{"compound": "orthorhombic SnPtO₄(010)", "space_group": "Cmmm", "system": "13.2-Å-thick slab", "method": "MACE-MPA-0 (machine-learned potential)", "surface energy [J/m^2]": 0.8}